CaIn2 in P63/mmc, #194
functional: LDA
ΔEf: -0.6 eV atom⁻¹